Calculated properties

We ran r²SCAN on orthorhombic AlCu2LaS4 [I222, No. 23] and found that its mean atomic volume is 20 Å3/atom.